Simulation summary

At the SevenNet-0 (machine-learned potential) level, MgNi$_5$P$_2$ (Immm, orthorhombic) shows a shear modulus (Hill average) of 42.04 GPa, a Young's modulus (Hill average) of 115.8 GPa, a Poisson's ratio (Hill average) of 0.377, a longitudinal speed of sound in a polycrystal of 5.776 km/s, a transverse speed of sound in a polycrystal of 2.565 km/s and an elastic Debye temperature of 373.0 K. At the DFT-r2SCAN level, MgAl$_2$O$_4$ spinel (Fd$\bar{3}$m, cubic) shows a shear modulus (Hill average) of 108.8 GPa, a Young's modulus (Hill average) of 277.2 GPa, an elastic constant C11 of 289.2 GPa, an elastic constant C12 of 161.7 GPa, an elastic constant C44 of 155.7 GPa and a Poisson's ratio (Hill average) of 0.274. In experiments on it, the shear modulus is 108 GPa, the Young's modulus is 240 GPa (spinel, ceramic, sintered, 3-10% porosity), the C11 is 279 GPa (spinel, single crystal, 298 K), the C12 is 153 GPa (spinel, single crystal, 298 K), the C44 is 154 GPa (single crystal) and the Poisson's ratio is 0.26 (spinel, polycrystal, 293 K). At the MACE-MPA-0 (machine-learned potential) level, Cu$_2$ZnIn$_2$SeS$_4$ (Cm, monoclinic) shows a shear modulus (Hill average) of 23.37 GPa, a Young's modulus (Hill average) of 62.20 GPa, a highest zone-centre vibration of the computed cell of 314.5 cm⁻¹, an energy of mixing from Cu2ZnIn2Se5 and Cu2ZnIn2S5 in the Cm structure of 5.558 meV/atom, a Poisson's ratio (Hill average) of 0.331 and a longitudinal speed of sound in a polycrystal of 4.440 km/s. At the MACE-MPA-0 (machine-learned potential) level, V$_2$Co (I4/mcm, tetragonal) shows a shear modulus (Hill average) of 36.63 GPa, a Young's modulus (Hill average) of 102.5 GPa, an elastic constant C11 of 206.2 GPa, an elastic constant C12 of 176.8 GPa, an elastic constant C13 of 123.7 GPa and an elastic constant C33 of 266.0 GPa. At the MACE-MPA-0 (machine-learned potential) level, β-Sn$_3$N$_4$ (P6$_3$/m, hexagonal) shows a shear modulus (Hill average) of 36.55 GPa, a Young's modulus (Hill average) of 100.2 GPa, an elastic constant C11 of 178.1 GPa, an elastic constant C12 of 103.4 GPa, an elastic constant C13 of 93.10 GPa and an elastic constant C33 of 223.8 GPa. When Sn3N4 (γ, spinel, Fd-3m) is measured, the shear modulus is 64 GPa (nanoindentation). At the PET-OMat-S (machine-learned potential) level, Ca5ZnIn4 (P4/mmm) (remark: doubtful: it relaxed to a cell whose proportions differ from the given one's by over 8%) shows a shear modulus (Hill average) of 17.82 GPa, a Young's modulus (Hill average) of 45.19 GPa, an elastic constant C11 of 50.19 GPa, an elastic constant C12 of 12.42 GPa, an elastic constant C13 of 33.54 GPa and an elastic constant C33 of 46.78 GPa. According to PET-OMAD-S+D3(BJ) (machine-learned potential), Cs$_4$Sn$_2$BrCl$_3$I$_4$ (C2/m, monoclinic) has a shear modulus (Hill average) of 5.28 GPa, a Young's modulus (Hill average) of 14.42 GPa, a highest zone-centre vibration of the computed cell of 241.8 cm⁻¹, an energy of mixing from Cs2SnCl2I2 and Cs2SnBr2I2 in the I4/mmm structure of 0.816 meV/atom, a Poisson's ratio (Hill average) of 0.365 and a longitudinal speed of sound in a polycrystal of 2.378 km/s. At the DFT-PBEsol level, CdHg$_5$Se$_6$ (P31m, trigonal) shows a shear modulus (Hill average) of 13.92 GPa, a Young's modulus (Hill average) of 38.28 GPa, an energy of mixing from CdSe and HgSe in the P63mc structure of 2.199 meV/atom, a Poisson's ratio (Hill average) of 0.375, a longitudinal speed of sound in a polycrystal of 3.026 km/s and a transverse speed of sound in a polycrystal of 1.353 km/s. At the MACE-MPA-0 (machine-learned potential) level, ZrScCo$_4$Al$_2$ (P4/mmm, tetragonal) shows a shear modulus (Hill average) of 65.52 GPa, a Young's modulus (Hill average) of 172.1 GPa, a highest zone-centre vibration of the computed cell of 307.0 cm⁻¹, an energy of mixing from ZrCo2Al and ScCo2Al in the Pm-3m structure of 9.370 meV/atom, a Poisson's ratio (Hill average) of 0.313 and a longitudinal speed of sound in a polycrystal of 6.109 km/s. At the PET-OMat-S (machine-learned potential) level, VRh$_2$Pt (Ama2, orthorhombic) shows a shear modulus (Hill average) of 106.2 GPa, a Young's modulus (Hill average) of 277.6 GPa, a Poisson's ratio (Hill average) of 0.308, a longitudinal speed of sound in a polycrystal of 5.359 km/s, a transverse speed of sound in a polycrystal of 2.824 km/s and an elastic Debye temperature of 389.2 K. At the SevenNet-0 (machine-learned potential) level, Na$_4$Se$_3$S (P3m1, trigonal) shows a shear modulus (Hill average) of 8.39 GPa, a Young's modulus (Hill average) of 22.17 GPa, a highest zone-centre vibration of the computed cell of 363.4 cm⁻¹, an energy of mixing from NaSe and NaS in the P63/mmc structure of 1.068 meV/atom, a Poisson's ratio (Hill average) of 0.321 and a longitudinal speed of sound in a polycrystal of 3.276 km/s. At the MACE-MPA-0 (machine-learned potential) level, Zn5Cd3S2Se4Te2 (Cm) shows a shear modulus (Hill average) of 18.72 GPa, a Young's modulus (Hill average) of 49.50 GPa, a highest zone-centre vibration of the computed cell of 238.0 cm⁻¹, an energy of mixing from Cd4SSe2Te and Zn4SSe2Te in the Amm2 structure of 17.63 meV/atom, a Poisson's ratio (Hill average) of 0.322 and a longitudinal speed of sound in a polycrystal of 3.755 km/s. At the MACE-MPA-0 (machine-learned potential) level, ZnPb$_3$Se$_4$ (Pm$\bar{3}$m, cubic) shows a shear modulus (Hill average) of 21.58 GPa, a Young's modulus (Hill average) of 56.08 GPa, a highest zone-centre vibration of the computed cell of 107.8 cm⁻¹, a Poisson's ratio (Hill average) of 0.299, a longitudinal speed of sound in a polycrystal of 3.169 km/s and a transverse speed of sound in a polycrystal of 1.695 km/s. According to r²SCAN+rVV10, 2H-WTe$_2$ has a shear modulus (Hill average) of 32.55 GPa, a Young's modulus (Hill average) of 76.95 GPa, an elastic constant C11 of 139.5 GPa, an elastic constant C12 of 26.77 GPa, an elastic constant C13 of 11.13 GPa and an elastic constant C33 of 44.32 GPa. Measurements on WTe2 (Pmn21) find a Young's modulus of 149.1 GPa (monolayer). At the DFT-r2SCAN level, LaTaO4 (C2/c) shows a shear modulus (Hill average) of 61.27 GPa, a Young's modulus (Hill average) of 160.2 GPa, a Poisson's ratio (Hill average) of 0.308, a longitudinal speed of sound in a polycrystal of 5.356 km/s, a transverse speed of sound in a polycrystal of 2.823 km/s and an elastic Debye temperature of 391.6 K. According to DFT-r2SCAN, LaAlS$_3$ (R$\bar{3}$c, rhombohedral) (remark: doubtful: the cell is unstable against strain in DFT) has a shear modulus (Hill average) of 24.66 GPa, a Young's modulus (Hill average) of 67.65 GPa, an elastic constant C11 of 138.4 GPa, an elastic constant C12 of 85.14 GPa, an elastic constant C13 of 54.00 GPa and an elastic constant C33 of 132.6 GPa.